Calculated properties

- Hf4Mn in I4/m, tetragonal: GGA-PBEsol computed E_g 0.00 eV
- Sr2Pd3ZnSi4 in C222: r2SCAN meta-GGA lattice parameter along the a axis 6.032 Å, unit cell dimension b 6.039 Å, cell length c 10.18 Å
- WMoC in P-3m1, trigonal, (10-10) facet, 10.5 Å thick film: r2SCAN+SOC work function Φ 3.85 eV
- Mn4AlSnC2 in P-6m2, hexagonal: SevenNet-0 (machine-learned potential) (remark: not the ground state) Hill shear modulus 34.88 GPa, polycrystalline Young's modulus (Hill) 98.49 GPa, single-crystal elastic constant C11 293.5 GPa, single-crystal elastic constant C12 233.3 GPa, single-crystal elastic constant C13 137.4 GPa, single-crystal elastic constant C33 187.0 GPa
- Ta2Co3Si in P63/mmc, hexagonal, (10-10) facet, 8.3 Å thick film: HISS (remark: doubtful: it includes the strain energy of another functional's geometry) surface energy 3.44 J/m²
- LiCu3TiTe4 in P-43m, cubic, neutral tellurium monovacancy, 36-atom supercell, referenced to the pure elements: HSE06 hybrid DFT (remark: doubtful: it includes the strain energy of another functional's geometry) formation energy E_f 3.67 eV
- Mg2Hg2Zn3CdS8 in Pm, monoclinic: r2SCAN meta-GGA m_h* (harmonic average over directions) 0.528 m0, energy of mixing ΔE_mix (reference states: MgHgZn2S4 and MgHgCd2S4, both in space group R3m) 2.766 meV/atom
- LaAg4Al2 in I4/mmm: MACE-MPA-0 (machine-learned potential) lowest zone-center optical phonon frequency (negative if imaginary) 19.09 cm^-1
- Ag3Cd2BiO6 in C2/m: MACE-MPA-0 (machine-learned potential) lowest zone-center optical phonon frequency (negative if imaginary) 33.19 cm^-1
- Zr3V3C in Fd-3m, cubic, titanium incorporated on the vanadium sublattice (site 1 of 2), 1 out of 12: r2SCAN+D3(BJ) electronic DOS in a window of about ±0.4 eV centered on the Fermi energy 1.225 states/eV per atom
- Sn2Mo2S7Te in Cm, monoclinic: HSE06 hybrid DFT electronic DOS in a window of about ±0.4 eV centered on the Fermi energy 0.203 states/eV per atom
- CsH2I in Pmmn, Te substituting for I, 1 in 8: HSE06+SOC (remark: doubtful: a hybrid seldom loses a moment, so this one has probably kept a false state from its start) computed max. energy gap near E_F 2.893 eV, computed electronic gap between occupied and empty levels 1.429 eV, total magnetization of the cell 0.012 μ_B, highest spin moment of any atom 0.008 μ_B